DFT results

HfV2B4 (Immm, orthorhombic) was studied in DFT-r2SCAN, where its Hf 5d electron count per atom (filled states) equals 3.1, its occupied Hf 5d band center relative to the Fermi level equals -4.33 eV, its V 3d electron count per atom (filled states) equals 3.8, its occupied V 3d band center relative to the Fermi level equals -2.37 eV, its B 2p electron count per atom (filled states) equals 2.6 and its occupied B 2p band center relative to the Fermi level equals -4.68 eV.
MgHf3 (I4/mmm, tetragonal) was studied in DFT-r2SCAN, where its Hf 5d electron count per atom (filled states) equals 3.2 and its occupied Hf 5d band center relative to the Fermi level equals -1.36 eV.